Simulation summary

[HSE06 on r2SCAN geometries] amorphous InGaZnO_x (In/Ga/Zn molar ratio 1/2/1), Ga atom (bonded to 4 O at 1.80 to 1.87 Å), defect-free, quenched sample 4 (remark: such values missed their lab check; a learned potential made the glass): quadrupole coupling C_Q of ⁷¹Ga = 12.1 MHz
[r²SCAN] InGaZnO4 in the amorphous phase, Ga atom (bonded to 4 O; 2.59 Å from the defect) at interstitial H (charge -1; as a hydroxyl; nearest metals Zn at 2.3 Å, Ga at 2.3 Å, Ga at 2.5 Å, Ga at 2.6 Å and Zn at 2.9 Å) (remark: such values missed their lab check; a learned potential made the glass; it may ionize in a larger cell; metals trap two of the electrons, and in HSE06 such forms are almost never as stable as charge +1): quadrupole coupling C_Q of ⁷¹Ga = 10.4 MHz, field-gradient asymmetry η = 0.61
[HSE06 on r2SCAN geometries] amorphous InGaZnO_x (In/Ga/Zn molar ratio 4/2/3), Ga atom (bonded to 4 O; 3.15 Å from the defect) at an O vacancy holding one H (charge -1; as H on metal; the missing O was bonded to 2 In and 1 Ga; nearest metals In at 1.9 Å, In at 2.1 Å, Ga at 2.9 Å, In at 3.1 Å and Ga at 3.2 Å) (remark: such values missed their lab check; a learned potential made the glass; it may ionize in a larger cell; metals trap two of the electrons, and in HSE06 such forms are almost never as stable as charge +1; includes a lasting rearrangement of the glass; the sign means little, as η is near 1): quadrupole coupling C_Q of ⁷¹Ga = -17.4 MHz
[r²SCAN] In-Ga-O in the amorphous phase (In:Ga at. ratio 3:1), Ga atom (bonded to 4 O at 1.80 to 1.92 Å) (the lower in coupling of 2 such), defect-free, quenched sample 3 (remark: such values missed their lab check; a learned potential made the glass): quadrupole coupling C_Q of ⁷¹Ga = -24.7 MHz, field-gradient asymmetry η = 0.10
[LAK on r2SCAN geometries] amorphous InGaZnO_x (In/Ga/Zn molar ratio 1/1/2), Ga atom (bonded to 4 O; 2.92 Å from the defect) at interstitial H (charge +1; as a hydroxyl; nearest metals Zn at 2.5 Å, Zn at 2.6 Å, In at 2.7 Å, In at 2.8 Å and Ga at 2.9 Å) (remark: such values missed their lab check; a learned potential made the glass; includes a lasting rearrangement of the glass): quadrupole coupling C_Q of ⁷¹Ga = 18.7 MHz
[LAK on r2SCAN geometries] amorphous InGaZnO_x (In/Ga/Zn molar ratio 2/1/1), Ga atom (bonded to 4 O; 3.21 Å from the defect) at interstitial H (charge +1; as a hydroxyl; nearest metals In at 2.6 Å, In at 2.7 Å, In at 2.7 Å, Zn at 2.8 Å and Ga at 3.2 Å) (remark: such values missed their lab check; a learned potential made the glass; the sign means little, as η is near 1): quadrupole coupling C_Q of ⁷¹Ga = 16.1 MHz
[r²SCAN] amorphous In-Ga oxide (In:Ga = 1:1), Ga atom (bonded to 4 O; 3.58 Å from the defect) at an O vacancy holding one H (charge +1; as H on metal; the missing O was bonded to 1 In and 2 Ga; nearest metals Ga at 1.7 Å, In at 2.2 Å, Ga at 2.8 Å, In at 3.4 Å and Ga at 3.6 Å) (remark: such values missed their lab check; a learned potential made the glass; includes a lasting rearrangement of the glass): quadrupole coupling C_Q of ⁷¹Ga = -13.9 MHz, field-gradient asymmetry η = 0.86
[r²SCAN] amorphous InGaZnO_x (In/Ga/Zn molar ratio 1/3/2), Ga atom (bonded to 4 O; 3.65 Å from the defect) at interstitial H (charge +1; as a hydroxyl; nearest metals Ga at 2.4 Å, In at 2.7 Å, In at 2.7 Å, Ga at 3.0 Å and Zn at 3.3 Å) (remark: such values missed their lab check; a learned potential made the glass): quadrupole coupling C_Q of ⁷¹Ga = 14.1 MHz, field-gradient asymmetry η = 0.24
[HSE06 on r2SCAN geometries] amorphous InGaZnO_x (In/Ga/Zn molar ratio 2/2/1), Ga atom (bonded to 5 O; 3.38 Å from the defect) at interstitial H (charge -1; as a hydroxyl; nearest metals Ga at 2.4 Å, In at 2.6 Å, In at 2.7 Å, In at 3.2 Å and In at 3.2 Å) (remark: such values missed their lab check; a learned potential made the glass; metals trap two of the electrons, and in HSE06 such forms are almost never as stable as charge +1; includes a lasting rearrangement of the glass): quadrupole coupling C_Q of ⁷¹Ga = -12.0 MHz
[r²SCAN] amorphous Ga2O3, Ga atom (bonded to 5 O; 3.94 Å from the defect) at an O vacancy holding two H (charge +2; as one H on metal and a hydroxyl; the missing O was bonded to 3 Ga; nearest metals Ga at 1.8 Å, Ga at 1.9 Å, Ga at 2.4 Å, Ga at 3.1 Å and Ga at 3.5 Å) (remark: such values missed their lab check; a learned potential made the glass): quadrupole coupling C_Q of ⁷¹Ga = -12.5 MHz, field-gradient asymmetry η = 0.51
[HSE06 on r2SCAN geometries] Ga-Zn-O in the amorphous phase (Ga:Zn at. ratio 5:1), Ga atom (bonded to 5 O at 1.88 to 1.97 Å), defect-free, quenched sample 1 (remark: such values missed their lab check; a learned potential made the glass): quadrupole coupling C_Q of ⁷¹Ga = 11.7 MHz
[r2SCAN with semicore states] Ga-Zn-O in the amorphous phase (Ga:Zn at. ratio 1:2), Ga atom (bonded to 4 O at 1.80 to 1.87 Å) (the 2nd highest in coupling of 3 such), defect-free, quenched sample 2 (remark: such values missed their lab check; a learned potential made the glass): quadrupole coupling C_Q of ⁷¹Ga = -10.1 MHz
[HSE06 on r2SCAN geometries] amorphous InGaZnO_x (In/Ga/Zn molar ratio 5/1/3), Ga atom (bonded to 4 O; 3.53 Å from the defect) at an O vacancy (charge 0; the missing O was bonded to 2 In, 1 Ga and 1 Zn; nearest metals Ga at 1.7 Å, Zn at 1.7 Å, In at 2.5 Å, In at 3.0 Å and Ga at 3.5 Å) (remark: such values missed their lab check; a learned potential made the glass): quadrupole coupling C_Q of ⁷¹Ga = -20.5 MHz
[r²SCAN] amorphous In-Ga oxide (In:Ga = 2:1), Ga atom (bonded to 5 O at 1.93 to 2.00 Å), defect-free, quenched sample 2 (remark: such values missed their lab check; a learned potential made the glass): quadrupole coupling C_Q of ⁷¹Ga = 15.2 MHz, field-gradient asymmetry η = 0.87
[LAK on r2SCAN geometries] In-Ga-O in the amorphous phase (In:Ga at. ratio 1:5), Ga atom (bonded to 4 O; 3.45 Å from the defect) at interstitial H (charge -1; as H on metal; nearest metals Ga at 1.6 Å, In at 2.5 Å, Ga at 3.0 Å, Ga at 3.2 Å and Ga at 3.5 Å) (remark: such values missed their lab check; a learned potential made the glass; usually not the lowest form at this charge): quadrupole coupling C_Q of ⁷¹Ga = -12.5 MHz
[LAK on r2SCAN geometries] Ga-Zn-O in the amorphous phase (Ga:Zn at. ratio 2:1), Ga atom (bonded to 4 O at 1.81 to 1.89 Å), defect-free, quenched sample 2 (remark: such values missed their lab check; a learned potential made the glass): quadrupole coupling C_Q of ⁷¹Ga = 15.5 MHz
[LAK on r2SCAN geometries] amorphous InGaZnO_x (In/Ga/Zn molar ratio 2/1/2), Ga atom (bonded to 5 O; 3.61 Å from the defect) at an O vacancy (charge 0; the missing O was bonded to 1 In, 1 Ga and 1 Zn; nearest metals Ga at 1.6 Å, Zn at 1.6 Å, In at 2.0 Å, In at 3.5 Å and Ga at 3.6 Å) (remark: such values missed their lab check; a learned potential made the glass): quadrupole coupling C_Q of ⁷¹Ga = 12.9 MHz
[LAK on r2SCAN geometries] amorphous InGaZnO_x (In/Ga/Zn molar ratio 1/1/4), Ga atom (bonded to 4 O; 2.97 Å from the defect) at an O vacancy (charge +2; the missing O was bonded to 2 Ga and 1 Zn; nearest metals Zn at 2.6 Å, Ga at 3.0 Å, Zn at 3.1 Å, Ga at 3.1 Å and In at 3.1 Å) (remark: such values missed their lab check; a learned potential made the glass; includes a lasting rearrangement of the glass): quadrupole coupling C_Q of ⁷¹Ga = 19.2 MHz
[LAK on r2SCAN geometries] amorphous InGaZnO_x (In/Ga/Zn molar ratio 2/3/1), Ga atom (bonded to 4 O; 2.77 Å from the defect) at interstitial H (charge +1; as a hydroxyl; nearest metals Ga at 2.4 Å, Ga at 2.5 Å, Ga at 2.8 Å, Ga at 2.8 Å and In at 3.2 Å) (remark: such values missed their lab check; a learned potential made the glass): quadrupole coupling C_Q of ⁷¹Ga = 10.2 MHz
[r²SCAN] amorphous InGaZnO_x (In/Ga/Zn molar ratio 1/4/1), Ga atom (neighbours O at 1.83, 1.96, 1.98 and 2.05 Å; H at 1.67 Å; nearest metal Zn at 2.99 Å; 1.67 Å from the defect) at an O vacancy holding one H (charge -1; as H on metal; the missing O was bonded to 3 Ga; nearest metals Ga at 1.8 Å, Ga at 2.0 Å, Ga at 2.3 Å, In at 2.8 Å and Ga at 2.9 Å) (remark: such values missed their lab check; a learned potential made the glass; metals trap two of the electrons, and in HSE06 such forms are almost never as stable as charge +1; includes a lasting rearrangement of the glass): quadrupole coupling C_Q of ⁷¹Ga = -13.1 MHz, field-gradient asymmetry η = 0.27
[HSE06 on r2SCAN geometries] In-Ga-O in the amorphous phase (In:Ga at. ratio 1:2), Ga atom (bonded to 4 O; to 5 O without the defect; 2.49 Å from the defect) at an O vacancy holding two H (charge +2; as one H on metal and a hydroxyl; the missing O was bonded to 1 In and 2 Ga; nearest metals Ga at 1.8 Å, In at 2.1 Å, Ga at 2.2 Å, In at 3.3 Å and Ga at 3.6 Å) (remark: such values missed their lab check; a learned potential made the glass; the structure isn't a minimum in HSE06): quadrupole coupling C_Q of ⁷¹Ga = 29.9 MHz